First-principles data

transition-state theory on rev-vdW-DF2//r²SCAN+rVV10 (no better than guessing on published processes) gives the initial uptake of RuO4 after the inhibitor trichloro(propyl)silane (100 Pa; a full layer wherever it stays) on bare Cu(111) vs. methylated amorphous SiO2 standing in for SiOCH, σ(Si-CH3) = 2.8 nm⁻², σ(OH) = 1.4 nm⁻² (precursor gas at 10 Pa) (remark: this method missed its lab check on sticking probabilities; first steps on ideal surfaces, not a film's selectivity; one patch of a glass that a learned potential made; the slab may have a lower form; this approach missed its lab check on selectivity; uptake on Cu(111) is rough; uptake on SiOCH may be too low) a log10 uptake rate on Cu(111) minus log10 uptake rate on SiOCH at 150 °C of 13.8, a log10 uptake rate on Cu(111) minus log10 uptake rate on SiOCH at 250 °C of 11.9 and a log10 uptake rate on Cu(111) minus log10 uptake rate on SiOCH at 350 °C of 10.6.